Computed values

| Crystal | Symmetry | Case | Theory | Remark | Result | observed |
|---|---|---|---|---|---|---|
| AlB3N3As | Pmm2 | - | HSE06@PBE | - | calculated band-gap energy 1.76 eV | - |
| Cu3Ga2AlO6 | C2/m | - | SevenNet-0 (machine-learned potential) | - | lowest optical-branch frequency at the BZ center (negative for an imaginary mode) 62.99 cm⁻¹ | - |
| NaLaAg2Zn2 | Cm | - | PBE | - | cell volume per atom 22.5 Å3/atom | - |
| SnSi5 | Imm2 | - | GFN1-xTB (tight binding) | without LO-TO splitting | ω_max(Γ) 478 cm⁻¹ | - |
| Co3Ni5Si3Ge | Pm | - | PET-OMat-S (machine-learned potential) | - | cell volume per atom 11.1 Å3/atom | - |
| Sb10Te3 | R-3m | ε_biax = -3% in the (0001) plane | PBE | - | calculated band-gap energy 0.00 eV | - |
| In2B2N3As | Cm | pressure: 10 GPa | PBEsol | - | calculated band-gap energy 0.00 eV | - |
| SnPbSe2 | R-3m | (10-10) biaxial strain, ε_∥ = -3.6%, ε_⊥ = 0 | PBEsol | - | lowest optical-branch frequency at the BZ center (negative for an imaginary mode) 64.44 cm⁻¹ | - |
| Ti4S7Te | R3m | - | MACE-MPA-0 (machine-learned potential) | - | polycrystalline shear modulus in the Voigt-Reuss-Hill approximation 23.89 GPa; aggregate Young's modulus Y (VRH) 61.49 GPa; elastic constant C11 81.06 GPa; elastic constant C12 31.85 GPa; elastic constant C13 31.47 GPa; elastic constant C33 80.86 GPa | - |
| SrTiO3 | Amm2 | ε_[100] = +1.6%, uniaxial | LDA | - | polarization-averaged long-wavelength refractive index 2.512 | unstrained SrTiO3 (cubic perovskite, Pm-3m): refractive index = 2.38 (at 633 nm, 298 K) |
| PtAg2Cu3 | P4mm | - | LDA | - | lattice parameter a 2.780 angstrom; unit-cell parameter c 10.33 angstrom; calculated density 12.52 g/cm3; mean distance to the closest neighbouring atom 2.546 angstrom | - |
| AlH3 | R-3c | -2% uniaxial strain along [0001] | LDA | - | lowest optical-branch frequency at the BZ center (negative for an imaginary mode) 275.8 cm⁻¹ | - |